Simulation summary

formula	symmetry	method	result
Y₃Co₄	Immm, orthorhombic	r2SCAN	Bader partial charge averaged over Y sites 1.55 e; Bader partial charge averaged over Co sites -1.16 e
NiIrO₄	Cmmm, orthorhombic	r2SCAN+U	Bader partial charge averaged over Ni sites 1.44 e; Bader partial charge averaged over Ir sites 2.22 e; Bader partial charge averaged over O sites -0.92 e
Y2O2(CN2)	P-3m1	r2SCAN	Bader partial charge averaged over Y sites 2.22 e; Bader partial charge averaged over C sites 1.76 e; Bader partial charge averaged over O sites -1.43 e; Bader partial charge averaged over N sites -1.67 e
RhIr₄	I4/m, tetragonal	r2SCAN	Bader partial charge averaged over Rh sites 0.13 e; Bader partial charge averaged over Ir sites -0.03 e